* Ta4CuGa in I422, neutral Cu vacancy, 24-atom cell, from the pure elements: PBEsol formation enthalpy 2.3 eV
* AsI₅Pb₄ in P1̄, #2, Pb_I× defect (site 1 of 3), 30-atom host supercell: HSE06 theoretical E_LUMO − E_HOMO 0.000 eV
* HfZrAsP in P63mc, Se substituting for P, 1 in 8: mTASK density of electronic states g(E) within roughly 0.4 eV on either side of the Fermi level 0.253 states/eV per atom
* CuCoNiO4 in Imma, N substituting for O (next to 1 Co, 1 Cu and 2 Ni), 1 in 16: r2SCAN+rVV10 net spin magnetization integrated over the cell 1 μ_B
* Ge₅Se₅Sn₃Te₃ in Pm, #6, V_Ge× defect (site 2 of 5), supercell size: 32 atoms, reference: pure elements: rVV10 (remark: doubtful: the cells may differ in a second way, such as a distortion that only some of them made, so their differences needn't come from the stated change) formation enthalpy 0.8 eV
* auricupride (AuCu₃), Pb_Au defect, sublattice concentration 1/8: HSE06 density of electronic states g(E) within roughly 0.4 eV on either side of the Fermi level 0.221 states/eV per atom
* Al₃IrNi₂Y₃(101̄0) in P6̄2m, #189, 6.0 Å thin film: r²SCAN workfunction 2.9 eV
* AlFeIrNb(110) in F4̄3m, #216, 6.4 Å thin film: r²SCAN specific surface energy 2.1 J m-2
* NbRuTa₂ in Fm3̄m, #225, V_Nb× defect, 32-atom host supercell: r²SCAN density of electronic states g(E) within roughly 0.4 eV on either side of the Fermi level 0.654 states/eV per atom
* Hf2ZrNb2S10 in P3m1, neutral S vacancy (site 9 of 10), 45-atom cell: HSE06+D3(BJ) density of electronic states g(E) within roughly 0.4 eV on either side of the Fermi level 0.224 states/eV per atom
* Ag₂NiO₂Se₂Sr₂(100) in I4/mmm, #139, 5.9 Å thin film: HSE06 (remark: doubtful) electron affinity χ 3.4 eV
* KO₄Rb₂Tc(100) in I4̄, #82, 15.8 Å thin film: r²SCAN average nearest-neighbor distance 2.157 Å, film thickness (nucleus to nucleus) 14.78 Å, shortest interatomic distance d_min 1.778 Å
* S₂SeZn₃(101̄0) in P31m, #157, 5.8 Å thin film: LDA E_vac − E_VBM 6.2 eV
* Au₁₉Cu₁₄Pt₂ in P1̄, #2, middle pair: LDA (remark: doubtful: it includes the strain energy of another functional's geometry) defect–defect interaction energy (negative if attractive) 0.236 eV
* Nb₇S₁₂ in C2/m, #12, isolated sheet, 2 layers thick: vdW-DF3-opt2 density of electronic states g(E) within roughly 0.2 eV on either side of the Fermi level 0.564 states/eV per atom
* BiSi₂Ti₅ in Fmmm, #69, Pb_Si defect, sublattice concentration 1/8: TM (remark: doubtful: it includes the strain energy of another functional's geometry) substitution energy 2.8 eV
* HfNiPtZn(100) in I4̄m2, #119, 7.9 Å thin film: HSE06 theoretical band gap 0.0 eV
* CoCu₅Sn₆(112̄0) in R3̄, #148, 7.0 Å thin film: HSE06 workfunction 4.2 eV
* F₆FrRh in R3̄, #148: r²SCAN largest atomic spin magnetic moment 1.126 μ_B
* Mg₃SnZn₈ in P3m1, #156, Zn_Mg× defect (next to 3 Mg, 1 Sn and 12 Zn), supercell size: 36 atoms, reference: pure elements: PET-MAD-S 1.6 (machine-learned potential) formation enthalpy 0.7 eV
* La₆S₂SbTe₃ in C2/m, #12: HSE06 (remark: doubtful: it includes the strain energy of another functional's geometry) E_f -1.9 eV per atom
* zinc-blende CdSe: BLYP directionally averaged hole effective mass (harmonic mean) 0.121 m0; vs lab value: CdSe (P63mc): hole mass 0.6 m_e
* Ge₄La₃Pt₂ in C2/m, #12: TASK density of electronic states g(E) within roughly 0.4 eV on either side of the Fermi level 0.390 states/eV per atom
* K3NaNb4O12 in Im-3m: SevenNet-l3i5+D3(BJ) (machine-learned potential) (remark: doubtful: the cell and its end members may not have kept one structure) KNbO₃–NaNbO₃ mixing energy (Pm3̄m endmembers as reference) 0.319 meV/atom
* InAl2Sb3 in Imm2, (010) surface, 20.0 Å film: LDA electron affinity χ 4.1 eV
* MgLa3Al2 in P-3m1, (10-10) surface, 9.3 Å film: r²SCAN workfunction 3.2 eV
* Ba2V2O5 in P4/mmm, neutral V vacancy, 36-atom cell: r²SCAN average outward displacement of the defect's nearest neighbors 0.256 Å, largest host-atom relaxation distance 0.373 Å
* Ti₂ZnZr₃, (110)-oriented slab, ca. 9 Å thick: PBEsol workfunction 4.0 eV
* Ga₂SnY₅ in Fmmm, #69, Sb_Sn defect, sublattice concentration 1/4: PBEsol (remark: doubtful: it relaxed to a cell whose proportions differ from the given one's by over 8%) density of electronic states g(E) within roughly 0.4 eV on either side of the Fermi level 1.094 states/eV per atom
* AsCu₄(101) in I4/m, #87, 9.3 Å thin film: r²SCAN (remark: doubtful: it includes the strain energy of another functional's geometry) specific surface energy 1.1 J m-2
* AgO₂RbSTl₄ in P4/mmm, #123: MS0 E_f -0.4 eV per atom
* N₂ScZr in R3̄m, #166: PET-OMAD-S (machine-learned potential) E_f -2.1 eV per atom